Within PBE, orthorhombic Ti₂ZrHfBa₄O₁₂ in #38 (biaxially strained by -2% in the (100) plane) (remark: doubtful: the result may have an error that comes from the set-up or the analysis) is found to have an electron effective mass of 1.07 m_e. orthorhombic Al₂SiO₅ in #58 (+4.5% strain applied along the [001] axis) was studied in PBEsol, where its electron effective mass equals 0.43 m_e. Within r²SCAN, α-lithium oxide (P = 3 GPa) is found to have an electron effective mass of 0.50 m_e. Within PBE, tetragonal ScSr₂S₃F in #107 (P = 3 GPa) (remark: doubtful) is found to have an electron effective mass of 0.37 m_e. Within LDA, monoclinic AgNa₅F₆ in #10 (+2.4% strain applied along the [100] axis) is found to have an electron effective mass of 0.68 m_e. Within PBE, rhombohedral CdCs₂Se₂O₆ in #166 ((101̄0) biaxial strain, ε_∥ = +1.5%, ε_⊥ = 0) is found to have an electron effective mass of 0.62 m_e. Within r²SCAN+SOC, rhombohedral AlSc₂YN₄ in #160 is found to have an electron effective mass of 0.30 m_e. trigonal CdSn₃O₄ in #156 was studied in rev-vdW-DF2, where its electron effective mass equals 0.41 m_e. Sc5In3N8 in Pmm2 (+0.8% uniaxial strain along [010]) was studied in PBE, where its electron effective mass equals 0.34 m_e. monoclinic MoWS₂Se₂ in #8 ((100) biaxial strain, ε_∥ = +1.5%, ε_⊥ = 0) was studied in r²SCAN+D3(BJ) (remark: doubtful), where its electron effective mass equals 0.60 m_e. chalcopyrite zinc silicon arsenide was studied in PBEsol, where its electron effective mass equals 0.34 m_e. rhombohedral HfZn₂GeO₆ in #146 was studied in WC, where its electron effective mass equals 0.30 m_e.